| Compound | Space group | System | Functional | Remark | Result |
|---|---|---|---|---|---|
| ScGeSbTe4 | P2, no. 3 | - | PET-OMat-S (machine-learned potential) | - | highest zone-center phonon frequency of the computed cell 199.6 1/cm; ΔE vs. F222 order 10.56 meV/atom |
| AuCuO | Cmme | - | PBE | - | highest zone-center phonon frequency of the computed cell 634.0 1/cm |
| CsGeI2Br | Fmmm, no. 69 | - | PET-OMat-S (machine-learned potential) | - | highest zone-center phonon frequency of the computed cell 135.6 1/cm; ΔE vs. Pmmm order 9.675 meV/atom |
| KEuHfNbO6 | P4/nmm | - | SevenNet-0 (machine-learned potential) | - | highest zone-center phonon frequency of the computed cell 845.0 1/cm; ΔE vs. F-43m order 11.60 meV/atom |
| InAg3O2 | Pmma | - | MACE-MPA-0 (machine-learned potential) | - | highest zone-center phonon frequency of the computed cell 455.6 1/cm |
| rock-salt ZnO | - | - | PBE+U | - | highest zone-center phonon frequency of the computed cell 493.2 1/cm |
| PdFe | R-3m, no. 166 | - | SevenNet-l3i5 (machine-learned potential) | not the ground state | highest zone-center phonon frequency of the computed cell 537.8 1/cm |
| fcc Pt | - | - | EAM (force field) | - | highest zone-center phonon frequency of the computed cell 156.9 1/cm |
| LaBiAl2O6 | P4/nbm, no. 125 | - | SevenNet-l3i5+D3(BJ) (machine-learned potential) | - | highest zone-center phonon frequency of the computed cell 750.0 1/cm; ΔE vs. I-42m order -2.039 meV/atom |
| CsKWF6 | P4/nmm | - | PET-MAD-S 1.6 (machine-learned potential) | - | highest zone-center phonon frequency of the computed cell 625.1 1/cm; ΔE vs. F-43m order -8.115 meV/atom |
| face-centered cubic Cu | - | - | EAM (force field) | - | highest zone-center phonon frequency of the computed cell 278.1 1/cm |
| SrSnS2 | P2_1/c, no. 14 | on the lattice of BaSnS2 | PBEsol | - | highest zone-center phonon frequency of the computed cell 262.8 1/cm |
| HfSnS4 | I2_12_12_1, no. 24 | - | PET-OMAD-S (machine-learned potential) | - | highest zone-center phonon frequency of the computed cell 404.1 1/cm; ΔE vs. I-4m2 order -15.77 meV/atom |
| simple cubic Sn | - | - | CHGNet 0.3.0 (machine-learned potential) | - | highest zone-center phonon frequency of the computed cell 39.71 1/cm |
| MgMnSe2 | P-4m2 | at 1.5 GPa | SevenNet-l3i5 (machine-learned potential) | - | highest zone-center phonon frequency of the computed cell 263.3 1/cm |
| WCrO6 | P4cc, no. 103 | - | PET-MAD-S 1.6 (machine-learned potential) | - | highest zone-center phonon frequency of the computed cell 1051 1/cm |